Computed values

Crystal & Space group & System & Method & Result \\
\hline
Y6P3TeS2 & C2/m & +3.38% shear strain between [100] and [010] & WC & electronic density of states near the Fermi level (within about 0.4 eV) 0.344 states/eV per atom \\
Ru3Al2Sn & P-3m1 & - & LDA & average volume per atom 14 Å3/atom \\
wurtzite BeO & P63mc & +1.8% shear strain between [11-20] and [0001] & r2SCAN+rVV10 & strain energy E_s 1.021 meV/atom; stress in shear 2.637 GPa \\
Ta2CB & P-3m1 & - & PBEsol & average volume per atom 12 Å3/atom \\